DFT results

| Crystal | Space group | Theory | Result | measured |
|---|---|---|---|---|
| zinc-blende AlAs | F-43m | revTPSS | isotropic shear modulus 41.3 GPa; isotropic Young's modulus 104 GPa; isotropic Poisson's ratio 0.257; elastic constant C11 108 GPa; elastic constant C12 52.6 GPa; elastic constant C13 52.6 GPa | shear modulus = 44 GPa, Young's modulus = 116 GPa, Poisson's ratio = 0.3 (zincblende), C11 = 119.9 GPa (zincblende), C12 = 57.2 GPa (zinc blende, 300 K) |
| stibnite Sb2S3 | Pnma | vdW-DF-cx | longitudinal speed of sound 3.53 km/s; transverse speed of sound 2.02 km/s; Debye temperature 226 K | Debye temperature = 310 K (orthorhombic) |